Calculated properties

According to r²SCAN ΔSCF on r²SCAN+rVV10 geometries, a surface O atom (bonded to H and In, and to Al of the adsorbate; level with the adsorbate-free surface's top heavy atom) beside the adsorbed product of the step O-H* + O-AlEt2* → (O)2AlEt* + C2H6 (earlier: AlEt3 monomer binds at O-H and loses Et as C2H6) on InGaZnO$_{4}$ (amorphous, 6.9 surface OH per nm²) (coverage 0.86 per nm²) (remark: its lab check passed, but had no case like this; one small patch, and a learned potential made the glass; the surface is metastable, as it has a lower form; the product may have lower forms) has a core-level O 1s binding energy (from the vacuum level of the adsorbate-free surface, calibrated to one measured line) of 536.75 eV, a core-level O 1s binding-energy shift (relative to the substrate's own line) of 2.20 eV, an initial-state part of the O 1s shift (relative to the substrate's own line) of 0.63 eV and a final-state (screening) part of the O 1s shift (relative to the substrate's own line) of 1.57 eV.

At the PBEsol ΔSCF on r²SCAN+rVV10 geometries level, a surface O atom (bonded to 2 Hf, and to Al of the adsorbate; level with the adsorbate-free surface's top heavy atom) beside intact adsorbed AlMe2(OiPr) on bare ($\bar{1}$11) surface of monoclinic HfO$_{2}$ (coverage 0.76 per nm²) (remark: its lab check passed, but had no case like this) shows a core-level O 1s binding energy (from the vacuum level of the adsorbate-free surface, calibrated to one measured line) of 535.48 eV and a core-level O 1s binding-energy shift (relative to the substrate's own line) of -0.17 eV.